Simulation summary

At the HSE06 level, interstitial oxygen in amorphous indium gallium zinc oxide (In:Ga:Zn = 3:1:1) (at a site where it rests at charge 0 as a peroxide ion, with O bonded to Ga at 1.97 Å, In at 2.19 Å, and O bonded to Zn at 2.01 Å, In at 2.20 Å, Fermi level at the conduction band minimum, against ½O2) (remark: a learned potential made the glass; not checked against measurements, and a related check on crystals missed; a single hole may be bound too weakly; one site in one model; a lower form of another sort isn't counted) shows a defect formation energy, q = -1 of 1.22 eV.

According to HSE06 (relaxed in HSE06), the N-for-O substitution in amorphous In-Zn oxide with 1 In to every 2 Zn (at an O site originally bonded to Zn at 1.93 Å, Zn at 2.07 Å, Zn at 2.07 Å, Zn at 2.15 Å, Zn at 2.16 Å, Fermi level at the conduction band minimum, against ½N2 and ½O2) (remark: a learned potential made the glass; not checked against measurements, and a related check on crystals missed; one site in one model) has a defect formation energy, q = +1 of 5.04 eV, a defect formation energy, q = 0 of 4.45 eV and a defect formation energy, q = -1 of 3.61 eV.

According to optB88-vdW//rev-vdW-DF2, Ru(CH3NC(CH2)NCH3)/Ru(10-11) (remark: the same calculation in rev-vdW-DF2 missed its lab check) has a reaction energy to form it from solid ruthenium and gaseous CH4, NH3 and H2 of 3.39 eV.

According to optB88-vdW//rev-vdW-DF2, SiH3 adsorbed on Si-terminated C54-TiSi2(111) precovered with 17.6 Ti per nm² (1.36 nm² cell) (remark: the same calculation in rev-vdW-DF2 missed its lab check on clean surfaces; the program warned about an electronic state; an adsorbed state may be short-lived) has a reaction energy of formation from gaseous SiH4 and gaseous H2 of -2.01 eV and a change in adsorbate binding energy from the clean surface (positive = weakened, negative = strengthened) of -1.66 eV.

At the r2SCAN level, the molecular O2 interstitial defect in amorphous InZnO (In/Zn = 5/1) (site: beside a void, form at q = 0: triplet O2, metal bonds: none on either O, EC − EF = 0 eV, reference: O2(g)) (remark: a learned potential made the glass; not checked against measurements, and a related check on crystals missed; without dispersion; one site in one model; in a larger cell the conduction band may take its electrons; includes a lasting rearrangement of the glass) shows a defect formation energy, q = -2 of 0.64 eV.

At the optB88-vdW//rev-vdW-DF2 level, SiCl2CH3 adsorbed on Si-terminated PtSi(011) (axes b < a < c) (remark: the same calculation in rev-vdW-DF2 missed its lab check) shows an E_f (vs. CH4(g), SiH4(g), HCl(g), H2(g)) of -2.74 eV.

According to HSE06, interstitial Cl in amorphous In-Ga oxide (In:Ga = 2:1) (at a site where it rests at charge -1 as a chloride ion, with Cl bonded to In at 2.51 Å, In at 2.53 Å, Fermi level at the conduction band minimum, against ½Cl2) (remark: a learned potential made the glass; not checked against measurements; one site in one model) has a defect formation energy, q = -1 of 0.17 eV.

At the rev-vdW-DF2 level, Mo(HCl)(NH2)Cl3* on the Mo/N-terminated β-Mo2N(001) surface (remark: this method missed its lab check) shows a reaction energy to form it from solid molybdenum and gaseous HCl, NH3 and H2 of -6.33 eV.